First-principles data

We ran HSE06 on Ba3CaFe2O9 in P-3m1 and found that its formation energy is -2.06 eV/atom. We ran PET-OMAD-S (machine-learned potential) on CuGa$_3$P$_2$Se$_2$ in P-4m2 and found that its formation energy is -0.43 eV/atom. When Hf3Rh6Zn2Ga in Immm is calculated with HSE06, the formation energy is -1.08 eV/atom. We ran PET-MAD-S 1.6 (machine-learned potential) on HgInPTe in R3m and found that its formation energy is -0.25 eV/atom. We ran r2SCAN+SOC on Ga$_4$AlInN$_4$SbP in Cm and found that its formation energy is -0.23 eV/atom. When Na2In2Se3Te in C2 is calculated with LDA (remark: doubtful: it includes the strain energy of another functional's geometry), the formation energy is -0.69 eV/atom. When WRh$_2$ in Cmcm is calculated with SevenNet-0 (machine-learned potential), the formation energy is -0.35 eV/atom. When YTl2BiSeS3 in Pm is calculated with r2SCAN+rVV10, the formation energy is -1.14 eV/atom.